Computed values

gaseous IrOBr2⁻, triplet, anion of: dibromooxoiridium; ωB97X-D3(BJ); internuclear separation R(Ir–O) 1.714 Å; r(Ir-Br) (center to ligand) 2.435 Å; Br-Ir-Br bond angle 150 °; θ_Br-Ir-O 105 °